Simulation summary

Formula	Space group	Theory	Remark	Mixing energy relative to K₄AgAuSb₂ and K₄AgAuBi₂ in the C2/m structure [meV/atom]
K₈Ag₂Au₂Bi₃Sb	Cm	r2SCAN	doubtful: it includes the strain energy of another functional's geometry	0.590